First-principles data

Formula  Space group  System  Functional  Calculated band gap E$_{g}$ [eV]  measured
InSnCrF$_{6}$  P3  freestanding sheet, 1 layer  MS1  3.3  -
Pt2Cu  I4/mmm  -  r2SCAN+SOC  0.0  -
Mg$_{6}$SSe$_{5}$ (010) surface  C2/m  17.2 Å film  HSE06  2.1  -
CaLaIrCu  Amm2  (110) surface, 8.6 Å film  r2SCAN  0.0  -
Ag$_{2}$HgGeS$_{3}$Se (010) surface  Cm  7.9 Å film  HSE06  2.5  -
Ag$_{8}$As (100) surface  I4/mmm  4.3 Å film  r2SCAN+SOC  0.0  -
InGa2Al3SbP5  R3  -  HSE12s  2.0  -
Co2Ag2Cu  C2/m  (001) surface, 5.5 Å film  HSE06  0.0  -
SrIrGe$_{3}$ (100) surface  I4mm  11.1 Å film  r2SCAN  0.0  -
Fe$_{4}$Pt$_{5}$  I4/mmm  -  HISS  0.0  -
Au$_{2}$Ga$_{2}$Sb  P6$_{3}$/mmc  -  HSE06  0.0  -
Ta$_{5}$Mo (10$\bar{1}$0) surface  P$\bar{3}$m1  12.0 Å film  r2SCAN  0.0  -
CoI$_{3}$  C2/m  freestanding sheet, 2 layers  LDA  0.6  -
MgZrPdCu (110) surface  F$\bar{4}$3m  9.1 Å film  r2SCAN  0.0  -
alpha-Rb2Te  Pnma  -  vdW-DF3-opt2  1.6  Rb2Te (phase not stated): band gap = 3.3 eV
RuCoNi (100) surface  I4mm  10.2 Å film  HSE03  0.0  -
CuNi$_{2}$Au$_{3}$Ag$_{3}$In$_{6}$  R3  -  PBEsol  0.0  -
Mg$_{4}$ZnCd$_{3}$Te$_{8}$  C2  -  HSE06  2.4  -
YRhAu2  I-4m2  -  r2SCAN  0.0  -
Pd2AuCu2  C2/m  (001) surface, 4.3 Å film  PBEsol  0.0  -
Au$_{3}$Sb$_{2}$  -  (0001) thin film, about 8 Å thick, with Ni for the outermost Au  HSE06  0.0  -
PtSSe  Pm  freestanding sheet, 1 layer  TM  1.5  -
PbSnSTe (010) surface  Cm  4.3 Å film  HISS  2.0  -
YCo$_{2}$Zn (11$\bar{2}$0) surface  R3m  8.0 Å film  HISS  0.0  -